Calculated properties

Al2 S1 Te2 (space group Imm2, orthorhombic) was studied in GGA-PBEsol, where its mean atomic volume equals 28.4 Å3/atom.
Ba1 O1 Sb2 Sr3 (space group I4mm, tetragonal) was studied in r2SCAN0+SOC, where its calculated E_g equals 2.05 eV.